| formula | symmetry | system | method | remark | result | lab value |
|---|---|---|---|---|---|---|
| tetragonal In1 Ir2 Zr1 | P4/mmm | - | MACE-MPA-0 (machine-learned potential) | - | bulk modulus B0 197 GPa | - |
| trigonal ordered In0.5Al0.5Se0.25Te0.75 | P3m1 | - | r2SCAN+rVV10 | - | theoretical band gap 0.83 eV | - |
| orthorhombic B1 Cl1 Se1 | Amm2 | uniaxially strained by +2% along [010] | r2SCAN+D3(BJ) | without LO-TO splitting | highest phonon wavenumber at q = 0 (without LO–TO splitting) 991 cm^-1 | - |
| Ga1 Sb1 | - | (111) plane strained biaxially by +1.6% | GGA-PBEsol | - | elastic strain energy 4.870 meV atom⁻¹; mean in-plane normal stress in the tension-positive convention 1.718 GPa | - |
| rhombohedral F6 Hg1 Ni1 | R-3 | - | HSE | - | theoretical band gap 3.36 eV | - |
| CaGeTe2 | R-3m | - | r²SCAN | - | directionally averaged hole effective mass (harmonic mean) 0.647 m₀ | - |
| Y4Te3Se2S2 | C2 | - | r²SCAN | - | formation enthalpy -1.92 eV atom⁻¹ | - |
| cubic F6 Rb1 Sb1 | Fm-3m | - | r²SCAN | - | V/N 25.5 Å³ per atom | - |
| rhombohedral C1 Cd1 N2 | R-3m | +4.5% [0001]/[11-20] shear strain | HSE | - | theoretical minimum direct band gap 3.673 eV; elastic strain energy 1.198 meV atom⁻¹; shear stress σs 0.640 GPa | - |
| Lu2NbPO8 | P-42m | - | GGA-PBEsol | - | θD^el 396.2 K | - |
| orthorhombic As1 Bi1 Ga3 P1 | Imm2 | - | PET-OMAD-S (machine-learned potential) | - | formation enthalpy -0.16 eV atom⁻¹ | - |
| trigonal C1 N2 Ta5 Zr1 | P3m1 | - | WC | doubtful: it includes the strain energy of another functional's geometry | formation enthalpy -0.94 eV atom⁻¹ | - |
| rhombohedral N6 Nb1 Ti2 W3 | R3 | - | GGA-PBEsol | - | bulk modulus B0 358 GPa | - |
| trigonal Au1 Ti1 W1 | P-3m1 | - | LDA | - | average DOS within approximately ±0.2 eV of the Fermi level 0.862 states/eV per atom | - |
| 2H-SnS2 | - | uniaxially strained by +1.6% along [11-20] | r2SCAN+D3(BJ) | - | a-axis length 3.662 Å; lattice parameter c 5.916 Å; theoretical density 4.375 g/cc; average nearest-neighbor distance ⟨dNN⟩ 2.559 Å; shortest S–neighbor distance in the first coordination shell 2.559 Å; longest S–neighbour distance in the first coordination sphere 2.583 Å | unstrained SnS2 (CdI2 type, P-3m1): a = 3.63 Å; unstrained SnS2 (berndtite, P-3m1): density 4.5 g/cm³ (synthetic) |
| hexagonal Au2 La1 Pd3 | P6/mmm | - | MS-B86bl | - | V/N 19.2 Å³ per atom | - |